Simulation summary

Crystal & Space group & System & Method & Remark & Result \\
\hline
conversion of surface-bound CH$_3$CH(CH$_3$)OH to surface-bound CH$_3$CH(CH$_3$)O and one H adatom on Rh(111) with acac preadsorbed at an areal density of 1.9 nm⁻² & - & 1.57 nm² cell, acac: acetylacetonate & rev-vdW-DF2 & this method missed its lab check on clean surfaces' barriers; the barrier may be too high, as the path starts above the reactants' lowest state; any barrier to entering the layer is left out & E$_a$,app (from the gas-phase reactant) 0.02 eV \\
solid Os(C11H16)(acac)2 (C11H16 has SMILES CC1=CCC2CC1CC=C2C) & - & molecular crystal, C2/c symmetry, primitive-cell Z = 4, hypothetical structure with the Ru analogue as template & rev-vdW-DF2 & - & crystal density 1.818 g/cm^3; lattice repeat distance along the unique axis 10.146 Å \\
hafnium zirconate (HfZrO$_4$) & Pc & Al$_{Zr}$–Al$_{Zr}$ complex, ferroelectric orthorhombic phase with alternating (001) planes of Hf and Zr, q = -1, S = 1/2, near-C1 symmetry & r²SCAN on HSE06 geometries & this charge is never the stable one & spin population summed over all Al atoms -0.01 electrons; spin population summed over all Hf atoms -0.01 electrons; spin population summed over all O atoms 1.02 electrons; spin population summed over all Zr atoms 0.00 electrons \\
a Si dangling bond (backed by three Si) near the interface of HfSiO4 on Si(001) & - & 0.6 Å into the Si from interface 1, the upper (001) face of Si against HfSiO4, total charge 0, reaction: Si-H + H′2 → Si-H′ + HH′ & RPBE + transition-state theory with a kT/h prefactor & one path at one site in one model; the same calculation in HSE06 missed its lab check & log10(k$_f$/s⁻¹) with zero-point energy correction at 125 °C -6.2; log10(k$_f$/s⁻¹) with zero-point energy correction at 400 °C 1.8; log10 of the backward rate constant in s⁻¹, including ZPE correction, at 125 °C -6.2; log10 of the backward rate constant in s⁻¹, including ZPE correction, at 400 °C 1.8 \\
4H-SiC & P63mc & interstitial Ru, 4H polytype, charge +1, spin 1/2, about Cs symmetry, nucleus: C with 4 Si at 1.86 to 1.98 Å and 1 Ru at 2.35 Å, 2.35 Å from the atom with the most spin & r²SCAN on HSE06 geometries & - & integrated spin magnetization in the atom's Voronoi volume 0.065 electrons \\
a-SiO$_2$ surface at a coverage of 4.1 OH/nm² & - & band of the Si-O stretch of O bonded to C and Si (mixed with the symmetric Si-O stretch of O bonded to two Si; O-C stretch of CH3 bonded to O; 2 modes per cell) at the reacting site after the step O-H* + Si(nPr)(OMe)3 → O-Si(OMe)3* + C3H8, 1.5 nm² surface cell & PBEsol & not checked against measurements; one small patch, and a learned potential made the glass; the product may have lower forms; rough, from few k-points & sum of the two in-plane components of the infrared intensity per cell 420 km/mol \\
amorphous-phase InGaZnO$_4$ & - & Zn atom (bonded to 4 O; 3.80 Å from the defect) at an O vacancy holding one H (charge -1; as H on metal; the missing O was bonded to 3 In; nearest metals In at 1.7 Å, In at 1.8 Å, In at 2.2 Å, Zn at 3.1 Å and In at 3.2 Å) & r2SCAN & such values missed their lab check; a learned potential made the glass; it may ionize in a larger cell; metals trap two of the electrons, and in HSE06 such forms are almost never as stable as charge +1 & C_Q(⁶⁷Zn) 19.7 MHz; η (EFG) 0.80 \\
Ti migration in bulk Mo & - & - & PBEsol & the same calculation in r2SCAN missed its lab check & substitutional Ti energy relative to the most stable Ti site there 0.00 eV; relative energy of the substitutional Ti–vacancy pair on Mo sites, referenced to the most stable Ti state there 2.99 eV \\
loss of one H atom from adsorbed CH$_3$NCH to the surface, forming CH$_3$NC* and H*, on Si-terminated Mo$_5$Si$_3$(110) & - & - & r²SCAN+rVV10//rev-vdW-DF2 & the same calculation in rev-vdW-DF2 missed its lab check; the barrier may be too low, as DFT didn't follow the whole path; a much lower path may exist & forward activation barrier from the adsorbed reactant 1.34 eV \\
diamond-cubic germanium & Fd-3m & C$_{Ge}$–N$_{Ge}$ complex, at the measured lattice, charge -2, spin 1/2, about C1 symmetry, nucleus: Ge with 4 Ge at 2.46 to 2.52 Å, 5.59 Å from the atom with the most spin & HSE06 & probably depends on the cell's size; the isotropic part lacks core polarization & ⁷³Ge hyperfine principal value A$_1$ (ordered by increasing magnitude) -13.3 MHz; intermediate-magnitude principal value of the ⁷³Ge hyperfine tensor -13.4 MHz; ⁷³Ge A-tensor eigenvalue of largest magnitude -18.0 MHz \\
β-Si$_3$N$_4$ (0001) surface without adsorbates & - & reacted octafluorocyclobutane (split into C4F5 (on N and Si) and 3 × F (on Si)), coverage 0.67 × 10¹⁴ cm⁻² & r²SCAN on r²SCAN+rVV10 geometries & the surface is metastable, as it has a lower form; other products may be lower & E$_{vac}$(with adsorbate) − E$_{vac}$(without adsorbate) -0.12 eV \\
the reaction Ti(N(CH3)2)2Cl2* → Ti(N(CH3)2)2Cl* + Cl* on Si-terminated C54-TiSi2(111) precovered with 3.7 N(CH3)2 per nm² & - & 1.36 nm² cell & r²SCAN+rVV10//rev-vdW-DF2 & the same calculation in rev-vdW-DF2 missed its lab check on clean surfaces' barriers; the saddle has no imaginary mode on a rigid slab; the surface itself rearranges; the layer rearranges into a higher form than its reference, and a lower one may exist; it binds differently on the clean surface & ΔE$_{TS}$ relative to the clean surface (gas-phase reference for both) 2.23 eV \\
dangling bond on an As atom bonded to two Ga and one As, near the interface of Al$_2$O$_3$ deposited on the As-terminated GaAs(001) surface & - & 1.6 Å into the GaAs from interface 2, the lower As-terminated (001) face of GaAs against Al2O3, total charge 0, reaction: As-H + H2O → As-OH + H2 & r²SCAN+rVV10 + transition-state theory with a kT/h prefactor & one path at one site in one model; a route with other bond changes is lower; an end point may not be fully relaxed; more than one step, with one saddle converged; a lower spin state wasn't relaxed; not checked against measurements & log10 of the backward rate constant in s⁻¹, including ZPE correction, at 125 °C -12.0; log10 of the backward rate constant in s⁻¹, including ZPE correction, at 400 °C -1.6 \\
zinc-blende cadmium(II) telluride & F-43m & As$_{Te}$–P$_{Te}$ complex, charge +2, atom: As with 1 P at 2.34 Å, 2 Cd at 2.65 to 2.85 Å and 1 Te at 2.71 Å, part of the defect & r2SCAN & - & ground-state q$_{Bader}$(As) -0.21 e \\
wurtzite aluminium nitride & P6$_3$mc & B$_{Al}$–Li$_{Al}$ complex, charge 0, spin 1, about C1 symmetry, nucleus: N with 3 Al at 1.89 to 1.90 Å and 1 Li at 2.27 Å, 3.46 Å from the atom with the most spin & r²SCAN on HSE06 geometries & in a test radical the isotropic part was over 25% off the all-electron value & ¹⁴N Fermi contact hyperfine constant 19.5 MHz; ¹⁴N dipolar HFCC A$_{dip}$ (A∥ = A$_{iso}$ + 2A_dip) 15.5 MHz \\
bare β-Ga2O3(010) & - & band of the rock of CH3 bonded to N (the 2nd highest in wavenumber of 3 such; one mode per cell) at the reacting site after the step SiMe3(NMe2) → SiMe3* + NMe2*, 1.4 nm² cell & PBEsol & not checked against measurements; the product may have lower forms & surface-normal component of the infrared intensity per cell 0.0 km/mol \\
B3-type ZnS with Mg at 33.3% cation-site occupancy & - & zero stress, one Zn$_{32}$Mg$_{16}$S$_{48}$ special quasirandom structure (SQS) & PBEsol & not checked against measurements & lattice parameter a 5.454 Å \\
the transition state of the gas-phase protolysis MoHCp2F + HF → MoCp2F2 + H2 & - & singlet path & ωB97X-D3(BJ) & - & forming-bond distance r(H–H) 0.81 Å; MBO(H–H) for the bond being formed 0.74 \\
neutral Ge–O bond hydrolysis in Ge(OH)–OGeOH (GeO cluster model) in water & - & microsolvated by 3 additional waters, in pure water, associative channel & r²SCAN-D4/SMD//B3LYP-D4 & this method missed its lab check; the change with temperature is unreliable & per-bond log10 TST rate (rate in s⁻¹) in water alone at T = 80 °C 9.0; per-bond log10 TST rate (rate in s⁻¹) in water alone at T = 160 °C 8.2 \\
single Sn interstitial in H-free a-SiOC containing 9% C & - & ensemble mean over amorphous models, lowest-energy site in each & HSE06 on r²SCAN geometries & not checked against measurements; the glass is a bond-switching model & (0/2+) transition level above the valence band 2.65 eV \\
Si(100)(2×1) with two Cl atoms per dimer (one on each Si) & - & etch step (*Si)2(*SiCl)SiCl + CF3(g) → (*Si)(*SiCl)SiCl(CF3) + *Si• (CF3• breaking the Si-Si back bond), cell area 1.18 nm² & r²SCAN+rVV10 & - & barrier ZPE correction (referenced to the adsorbed initial state) -0.01 eV; ZPE(TS) − ZPE(separated reactants) 0.01 eV; ΔZPE_ads (before reaction) 0.02 eV; vibrational zero-point correction to the product energy with respect to the infinitely separated reactants 0.03 eV \\
tellurobismuthite (bismuth(III) telluride) & - & I$_{Te}$, at the 3a Wyckoff position with 6 Bi nearest neighbours, average distance 3.27 Å & DD-RSH-CAM & a further charge may be stable; this method missed its lab check & max. stable charge state q 1 e; lowest stable net charge 0.00 e \\
the reaction Ru(Me-amd)2(CO)2* → Ru(Me-amd)2(CO)* + CO* on Al-terminated RuAl(100) precovered with 22.3 Ru per nm² & - & 1.61 nm² cell, Me-amd: N,N'-dimethylacetamidinate & harmonic transition-state theory on r²SCAN+rVV10//rev-vdW-DF2 & the same calculation in rev-vdW-DF2 missed its lab check on clean surfaces' barriers; may include the slab's own magnetism; an adsorbed state may be short-lived; the program warned about an electronic state; the search may have missed a lower arrangement of the layer; may be too fast, as any rise to the separated fragments isn't counted & log10 of the forward rate coefficient in s⁻¹ at 200 °C 10.6; log10 of the forward rate coefficient in s⁻¹ at 300 °C 11.1; log10 of the forward rate coefficient in s⁻¹ at 400 °C 11.4 \\
clean (100) facet of the cubic polymorph of TaN (distorted structure) & - & surface Ta atom (bonded to 5 N, and to N of the adsorbate; 0.6 Å below the adsorbate-free surface's top heavy atom; one of 2 alike) beside intact adsorbed N2H4, coverage 0.65 × 10¹⁴ cm⁻² & r²SCAN ΔSCF on r²SCAN+rVV10 geometries & its lab check passed, but had no case like this; the thin slab distorts; the surface is metastable, as it has a lower form; the slab is probably too thin, so it may be 0.4 eV off & Ta 4f7/2 binding energy shift relative to the substrate peak -0.24 eV; Ta 4f7/2 BE shift from the substrate line (initial-state part only) -0.34 eV; final-state contribution to the Ta 4f7/2 core-level shift relative to the substrate peak 0.10 eV \\
cubic boron monoarsenide & - & Pt$_{i}$, ground-state configuration along the migration path & r2SCAN & not checked against measurements & lowest eigenvalue of the elastic dipole tensor in charge state 0 (positive for lattice expansion) 16.6 eV; intermediate eigenvalue of the elastic dipole tensor in charge state 0 (positive for lattice expansion) 19.3 eV; largest principal value of the elastic dipole tensor in charge state 0 (positive for lattice expansion) 27.7 eV \\
atomic Rh adsorbed on Si-terminated MnP-type RhSi(011) (axes b < a < c) precovered with 15.2 Si per nm² & - & 1.58 nm² cell & RPBE//rev-vdW-DF2 & the same calculation in rev-vdW-DF2 missed its lab check on clean surfaces & formation energy referenced to solid Rh -0.77 eV; weakening of adsorption relative to the clean surface (positive if weaker) -1.31 eV \\
niobium disilicide (NbSi$_2$) & P6$_2$22 & K$_{Si}$ & RPBE on r²SCAN geometries & not checked against measurements & solution energy of K relative to bulk K and bulk Si 6.46 eV \\
reaction Hf(MeCp)2* → Hf(cyclo[C(CH2)CHCHCHCH])(MeCp)* + H* on Hf/N-terminated HfN(100) & - & - & harmonic transition-state theory on r²SCAN+rVV10//rev-vdW-DF2 & the same calculation in rev-vdW-DF2 missed its lab check on barriers; an adsorbate's ring lies on the surface, and has nearly left its metal; the barrier may be too low, as DFT didn't follow the whole path & log10 k$_b$ (s⁻¹ per site, unit coverages) at 300 °C -4.3 \\
(100) surface of Si$_{0.5}$Ge$_{0.5}$ with each dimer capped by OH at silicon and H at germanium, the groups alternating sides along the row & - & Zr atom (in C8H25N4Zr; bonded to 4 N, and to O of the surface) of reacted Zr(NMe2)4 (turned into C8H25N4Zr (with H from the slab, on O)), coverage 0.82 × 10¹⁴ cm⁻² & PBEsol ΔSCF on r²SCAN+rVV10 geometries & its lab check passed, but had no case like this; one random arrangement of the alloy; its calibration, in a metal, may not carry over; other products may be lower; less sure, as electrons probably drifted into a level that the hole pulls down; less sure for a transition metal in a compound & E$_B$(Zr 3d5/2) (adsorbate-free surface E$_{vac}$ = 0, calibrated to one experimental line) 184.58 eV \\
diffusion of the pair of substitutional B and a vacancy on Si sites along the (114)[1-10] symmetric tilt grain boundary in C11b MoSi2 & - & - & r2SCAN & not checked against measurements & activation energy for migration along [1-10] 1.49 eV; activation energy for migration along [22-1] 2.59 eV; minimum migration barrier over directions, relative to the bulk value 0.88 eV; migration barrier in the easiest direction minus the bulk's, plus the segregation energy -2.56 eV \\
α-aluminium oxide & - & Ge$_{Al}$–Si$_{Al}$ complex, energetically preferred configuration in each charge state & r2SCAN & the pair may not be bound; not checked against measurements & ΔV$_{rel}$ (q = +2, E$_F$ = E$_V$) 0.2 Å^3; defect relaxation volume in charge state +2 at E$_F$ = E$_{CBM}$ 16.1 Å^3; change in formation energy per unit tensile biaxial strain in the (001) plane for charge state +2 with the Fermi level at the valence band maximum 164 meV/%; minimum ∂E$_{form}$/∂ε over orientations, uniaxial tension along [100] with lateral relaxation, charge state +2, Fermi level at E$_v$ 58 meV/%; formation energy change per unit tensile strain under [100] uniaxial stress, highest value over orientations, q = +2, E$_F$ at the valence band maximum 58 meV/% \\
amorphous oxide of Ga and Zn in the atomic ratio 1:2 & - & O atom (bonded to 2 Ga and 2 Zn; 2.80 Å from the defect) at an O vacancy (charge +2; the missing O was bonded to 1 Ga and 3 Zn; nearest metals Zn at 2.1 Å, Ga at 2.3 Å, Zn at 2.5 Å, Zn at 2.7 Å and Zn at 2.9 Å) & r2SCAN & not checked against measurements; a learned potential made the glass; includes a lasting rearrangement of the glass; without the cell's charged background, about 0.2 eV higher per unit of positive charge; with the core hole its sign may differ & initial-state oxygen 1s core-electron binding energy minus its mean value in the film without defects 0.08 eV; change in the atom's initial-state O 1s binding energy on introducing the defect 0.17 eV \\